Relaxed structures from a DFT study of the aqueous cleavage of the Si-C bond of SiF3-CH3 (a cluster model of a low-k organosilicate) by HF; 3 further explicit waters

They can include metastable forms and fragments. Learned potentials proposed many of the starting structures.

The products' complex (1 C, 4 F, 10 H, 3 O and 1 Si atoms, singlet), relaxed in B3LYP-D4 in a continuum of water:
19
pbc="F F F"
F -1.497 -2.09 -1.581
Si -0.35 -0.985 -1.283
F -0.412 0.53 -1.854
F 0.806 -1.391 -0.223
C 2.6 1.586 -0.571
F 0.554 -1.489 -2.578
O -2.195 -2.137 1.829
O -0.572 1.707 1.347
O -1.401 -0.396 0.082
H 2.376 1.006 0.337
H 2.651 0.905 -1.433
H 3.563 2.101 -0.448
H -1.104 2.493 1.145
H -1.474 -2.726 2.105
H -1.71 -1.083 0.765
H 0.326 1.932 1.054
H -2.875 -2.728 1.468
H 1.806 2.328 -0.74
H -1.092 0.436 0.578
